Simulation summary

Ga4PbS7 (Pc, no. 7) by r2SCAN -> closest Ga–S contact distance 2.23 angstrom, closest Pb–S contact distance 2.76 angstrom
Ga3Rb (I-4m2, no. 119) by r2SCAN -> closest Ga–Ga contact distance 2.43 angstrom, closest Rb–Ga contact distance 3.59 angstrom, closest Rb–Rb contact distance 3.65 angstrom
Fe14CrV (Cmmm, no. 65) by r2SCAN -> closest Fe–Fe contact distance 2.47 angstrom, closest Cr–Fe contact distance 2.49 angstrom, closest V–Fe contact distance 2.49 angstrom
Ag6Ga5 (C2/m) by r2SCAN -> closest Ag–Ga contact distance 2.65 angstrom, closest Ga–Ga contact distance 2.67 angstrom
PtSc3Si3 (C2/m, no. 12) by r2SCAN -> closest Si–Si contact distance 2.38 angstrom, closest Pt–Si contact distance 2.40 angstrom, closest Sc–Si contact distance 2.78 angstrom
Ir4La2Ge3As (P-4m2, no. 115) by r2SCAN -> closest Ir–As contact distance 2.48 angstrom, closest Ir–Ge contact distance 2.48 angstrom, closest La–Ge contact distance 3.25 angstrom
Fe4HfSb (F-43m, no. 216) by r2SCAN -> closest Fe–Fe contact distance 2.47 angstrom, closest Fe–Sb contact distance 2.92 angstrom, closest Hf–Fe contact distance 2.92 angstrom
Cu5Pd6Cr (Cmmm, no. 65) by r2SCAN -> closest Pd–Cu contact distance 2.58 angstrom, closest Cr–Pd contact distance 2.60 angstrom
RhGa2Na3O6 (C2/m, no. 12) by r2SCAN -> closest Ga–O contact distance 2.02 angstrom, closest Rh–O contact distance 2.07 angstrom, closest Na–O contact distance 2.32 angstrom
In8CoLa2 (P4/mmm, no. 123) by r2SCAN -> closest Co–In contact distance 2.75 angstrom, closest In–In contact distance 2.86 angstrom, closest La–In contact distance 3.32 angstrom
Ca3Mg9Rh2 (Immm) by r2SCAN -> closest Mg–Rh contact distance 2.70 angstrom, closest Mg–Mg contact distance 2.80 angstrom, closest Ca–Rh contact distance 2.95 angstrom, closest Ca–Mg contact distance 3.32 angstrom
RuNb14Ta (P4/mmm, no. 123) by r2SCAN -> closest Nb–Ru contact distance 2.80 angstrom, closest Nb–Nb contact distance 2.83 angstrom, closest Ta–Nb contact distance 2.86 angstrom
Fe10GaB3 (Fm-3m) by r2SCAN -> closest Fe–B contact distance 2.10 angstrom, closest Fe–Ga contact distance 2.49 angstrom
Au5Sb4 (I4/m, no. 87) by r2SCAN+rVV10 -> closest Au–Sb contact distance 2.72 angstrom
terbium gallium garnet (Ga5Tb3O12) by r2SCAN -> closest Ga–O contact distance 1.85 angstrom, closest Tb–O contact distance 2.35 angstrom
Y3ZnS (Pnma) by r2SCAN+rVV10 -> closest Y–S contact distance 2.70 angstrom, closest Y–Zn contact distance 3.01 angstrom
VSrKCl6 (P-31c, no. 163) by r2SCAN+U+rVV10 -> closest V–Cl contact distance 2.40 angstrom, closest Sr–Cl contact distance 2.88 angstrom, closest K–Cl contact distance 3.07 angstrom
Ga3Ni12Fe (P4/mmm, no. 123) by r2SCAN -> closest Fe–Ni contact distance 2.47 angstrom, closest Ni–Ni contact distance 2.47 angstrom, closest Ni–Ga contact distance 2.50 angstrom
ordered CuTe0.25Se0.25S0.5 (I-4, no. 82) by r2SCAN -> closest Cu–S contact distance 2.23 angstrom, closest Cu–Se contact distance 2.37 angstrom, closest Cu–Te contact distance 2.54 angstrom
PtRh6Ni2 (C2/m, no. 12) by r2SCAN -> closest Ni–Rh contact distance 2.61 angstrom, closest Rh–Rh contact distance 2.61 angstrom, closest Ni–Pt contact distance 2.65 angstrom
TiPuRbBr6 (C2/c, no. 15) by r2SCAN+U -> closest Ti–Br contact distance 2.73 angstrom, closest Pu–Br contact distance 2.88 angstrom, closest Rb–Br contact distance 3.44 angstrom
Ag2Pd5W (I4/mmm, no. 139) by r2SCAN -> closest Pd–Pd contact distance 2.70 angstrom, closest W–Pd contact distance 2.70 angstrom, closest Ag–Ag contact distance 2.81 angstrom
ordered Ga0.5Al0.5CrO3 (R3, no. 146) by r2SCAN+U -> closest Al–O contact distance 1.86 angstrom, closest Ga–O contact distance 1.91 angstrom, closest Cr–O contact distance 1.98 angstrom
Al4GaIr3La2 (P-4m2, no. 115) by r2SCAN -> closest Ga–Al contact distance 2.54 angstrom, closest Ir–Al contact distance 2.54 angstrom, closest La–Ir contact distance 3.25 angstrom